* VMoO5 (P4/n): LDA+SOC net spin moment 0.10 μ_B/atom
* InSb2O4Br (P4/mmm): DFT-LDA theoretical Eg (direct) 1.621 eV
* Li3NbSeTe3 (R3m): r²SCAN wavenumber of the lowest-lying optical phonon at the Brillouin zone centre (negative if imaginary) -80.95 cm⁻¹
* ordered Mg0.2Zn0.8Te (R-3m): GGA-PBEsol E_form -0.28 eV per atom
* Rb2LuGaBr6 (R-3): DFT-LDA theoretical VBM–CBM gap 2.77 eV
* Fr2RhF5 (P4/mmm), -2% biaxial strain in the (001) plane: GGA-PBEsol net spin moment 0.02 μ_B/atom
* Cs2RhClBr5 (I4mm): GGA-PBEsol wavenumber of the lowest-lying optical phonon at the Brillouin zone centre (negative if imaginary) 43.52 cm⁻¹
* Ag2AuSbTe4 (I-42m): DFT-LDA (remark: doubtful: it includes the strain energy of another functional's geometry) E_form 0.07 eV per atom